Computed values

We ran LDA on L12 TaCo3 (space group Pm-3m) (remark: doubtful: it includes the strain energy of another functional's geometry) and found that its formation energy is -0.33 eV per atom.
When MnFeCo6Ga4 (space group Cmmm, no. 65) (1/1 superlattice) is calculated with r2SCAN (remark: doubtful: it includes the strain energy of another functional's geometry), the formation energy is -0.22 eV per atom.
We ran SevenNet-l3i5 (machine-learned potential) on LaPrCu2O6 (space group R32) (1 + 1 superlattice) and found that its formation energy is -1.97 eV per atom.
When B2 VRu (space group Pm-3m, no. 221) is calculated with r2SCAN (remark: doubtful: it includes the strain energy of another functional's geometry), the formation energy is -0.28 eV per atom.
We ran PET-OMat-S (machine-learned potential) on ordered IrSn0.5Ge0.5 (space group P-3m1, no. 164) (2/2 superlattice) and found that its formation energy is -0.21 eV per atom.
When FeCoZnSi (space group Pmma, no. 51) (2/2 superlattice) is calculated with PET-OMat-S (machine-learned potential), the formation energy is -0.28 eV per atom.
We ran r2SCAN on Sc4ZrTiO2 (space group P-3m1, no. 164) (2/2 superlattice) and found that its formation energy is -1.58 eV per atom.
We ran HSE06 on PtRhIn4 (space group P4/mmm, no. 123) (1/1 superlattice) (remark: doubtful: it includes the strain energy of another functional's geometry) and found that its formation energy is -0.55 eV per atom.
We ran PET-OMat-S (machine-learned potential) on CaCoAuSi2 (space group I-4m2, no. 119) and found that its formation energy is -0.45 eV per atom.
We ran PBEsol on FeRhPt (space group I4mm, no. 107) (remark: not the ground state) and found that its formation energy is -0.09 eV per atom.
When CVMo (space group P3m1, no. 156) (1/1 superlattice) is calculated with MS2 (remark: doubtful: it includes the strain energy of another functional's geometry), the formation energy is -0.28 eV per atom.
We ran optB88-vdW on PbSnSSe (space group Cm, no. 8) (remark: doubtful: it includes the strain energy of another functional's geometry) and found that its formation energy is -0.60 eV per atom.
We ran MACE-MPA-0 (machine-learned potential) on Ba2La4FeCo (space group R3m, no. 160) (1/1 superlattice) and found that its formation energy is 0.04 eV per atom.
We ran r2SCAN+rVV10 on Ni5CuSb2 (space group R-3m, no. 166) and found that its formation energy is -0.08 eV per atom.
When CsRbKCu3AsP (space group R3m, no. 160) (1/1 superlattice) is calculated with PBEsol, the formation energy is -0.24 eV per atom.
We ran PBEsol on Cd2C3 (space group C2/m, no. 12) and found that its formation energy is 0.91 eV per atom.